When an ordered Ge₀.₅Si₀.₅O₂(010) slab [Pc] (21.2 Å film) is calculated with MACE-MPA-0 (machine-learned potential), the γ_surf is 1.36 J/m2.
When Te₂As₂S [R-3m] is calculated with LDA, the electron effective mass m* is 0.09 m_e.
We ran PBEsol on Cd substituting for In in Pd2ZnIn [P4/mmm] (1 in 8) and found that its substitution energy is 0.00 eV.
We ran r2SCAN+SOC on v_C⁰ (site 2 of 2) in Y₃MoC₃ [Cmcm] (28-atom cell, from the pure elements) (remark: doubtful: it includes the strain energy of another functional's geometry) and found that its ΔEf is 1.77 eV.
We ran PBEsol on a Sr₂PdIn₂Sn₄(101) slab [I4/mmm] (17.0 Å film) and found that its work function φ is 3.83 eV.
We ran r2SCAN on Cs₄IrS₃O [P1] (remark: not the ground state) and found that its orientationally averaged effective hole mass (harmonic average) is 3.435 m_e, its Hill-averaged shear modulus GH is 7.25 GPa, its Young's modulus (Voigt–Reuss–Hill average) is 19.10 GPa, its maximum phonon frequency at Γ (simulation cell) is 651.5 cm⁻¹, its largest local magnetic moment (spin contribution) is 1.151 μ_B and its enthalpy of mixing ΔH_mix from the C2/m end members Cs₄IrO₄ and Cs₄IrS₄ is 14.71 meV atom⁻¹.
When Sr₂AuAg₃Al₄ [P-4m2] is calculated with r2SCAN, the a is 4.478 angstrom and the c-axis length is 10.88 angstrom.
When Hᵢ⁰ in Ba₄SrSn₃O₁₂ [Im-3m] (40-atom cell) is calculated with vdW-DF-C09, the electronic DOS in a window of about ±0.4 eV centered on the Fermi energy is 0.694 states/eV per atom.
When V₅S₈ [C2/m] is calculated with TM (remark: doubtful: the moment doesn't fit the electron count, so bands are partly filled on this k-mesh), the theoretical energy gap between occupied and unoccupied states is 0.000 eV.
We ran r2SCAN on Ni_Mn in MnBiAsO₅ [P-1] (1 in 4) and found that its substitution energy is 1.86 eV.
When a trirutile-type MgBi₂O₆(001) slab (4.9 Å film) is calculated with LAK, the ionization energy is 6.97 eV.
We ran HSE12s on a (001) film of Ti₂Co (about 10 Å thick ({100} on the underlying cubic axes), with V for the outermost Ti) and found that its net magnetization is 0.85 μ_B/atom.